DFT results

Compound, Symmetry, System, Functional, Band gap by G0W0 from HSE06 [eV], Least direct gap within one spin by G0W0 from HSE06 [eV], Splitting of the conduction edge between the spins by G0W0 from HSE06 [eV], Splitting of the valence edge between the spins by G0W0 from HSE06 [eV]
Mg2VO3, C2/m, start: HSE06, G0W0@HSE06, 4.17, 4.20, 0.00, 0.00
ZnCrF5, C2/c, start: HSE06, G0W0@HSE06, 7.60, 7.72, 0.00, 0.00
MgV4O10, Amm2, start: HSE06, G0W0@HSE06, 2.47, 2.47, 0.00, 0.00
Zn3MnS4, P3m1, start: HSE06, G0W0@HSE06, 3.94, 3.94, 0.00, 0.00
In2V2O7, Cm, start: HSE06, G0W0@HSE06, 2.52, 2.71, 0.34, 2.69
FeSbO2F2, C2/c, start: HSE06, G0W0@HSE06, 3.74, 3.77, 0.00, 0.00
Mg4VO5, C2/m, start: HSE06, G0W0@HSE06, 4.30, 4.41, 0.00, 0.00
PtVO4, Cmmm, start: HSE06, G0W0@HSE06, 1.41, 1.42, 0.00, 0.00